Task: estimate the LDA result for tetragonal CoRu$_{3}$WSi$_{5}$ (space group P4mm) ((001)-plane biaxial strain: +2.4%, cell clamped out of plane).
Answer: density of states within about 0.2 eV of the Fermi level 0.493 states/eV per atom

Task: estimate the LDA result for monoclinic Ga$_{4}$N$_{2}$PAs (space group Cm).
Answer: density of states within about 0.2 eV of the Fermi level 0.105 states/eV per atom